Calculated properties

According to HSE06 hybrid DFT, CdSb2Se4 in R-3m has a theoretical band gap Eg of 0.58 eV.
According to DD-r²SCANH with spin-orbit coupling, CsPbF3 (cesium lead trifluoride) in R3c, rhombohedral has a theoretical band gap Eg of 5.49 eV.
According to HSE06 hybrid DFT, KAlH2F2 in P4/mmm, tetragonal has a theoretical band gap Eg of 5.56 eV.
According to HSE06 hybrid DFT, Cs2BaCdSb2 in Pmc2_1, orthorhombic has a theoretical band gap Eg of 0.85 eV.
At the HSE06 hybrid DFT level, Li2Cd2GePo5 in C2, monoclinic shows a theoretical band gap Eg of 0.84 eV.
At the HSE06 hybrid DFT level, AcGaO3 in Cmcm, orthorhombic shows a theoretical band gap Eg of 3.85 eV.
At the r2SCAN meta-GGA level, LiPdH2 in R-3m shows a theoretical band gap Eg of 0.00 eV.
At the HSE06 hybrid DFT level, ScCuAsCl in P-3m1, trigonal shows a theoretical band gap Eg of 1.42 eV.
At the r2SCAN meta-GGA level, Nb6PbSn in Pm-3, cubic shows a theoretical band gap Eg of 0.00 eV.
At the rev-vdW-DF2 level, SbSF in Pnma, orthorhombic shows a theoretical band gap Eg of 1.97 eV.
At the HSE06 hybrid DFT level, B3AsSe6 in P31m, trigonal shows a theoretical band gap Eg of 1.40 eV.
According to DD-r²SCANH with spin-orbit coupling, Hg3Te2F2 in I2_13, cubic has a theoretical band gap Eg of 2.86 eV.
According to r²SCAN+rVV10, Cs3HoS3 in C2/m, monoclinic (remark: 4f levels left out) has a theoretical band gap Eg of 2.76 eV.
At the HSE06 hybrid DFT level, YOI (yttrium oxyiodide) in P4/nmm, tetragonal shows a theoretical band gap Eg of 4.43 eV.
According to HSE06 hybrid DFT, ordered Ba0.5Sr0.5NpN3 in I222, orthorhombic has a theoretical band gap Eg of 1.43 eV.
According to HSE06 hybrid DFT, Na2LiSbSe3 in P2_13, cubic has a theoretical band gap Eg of 2.68 eV.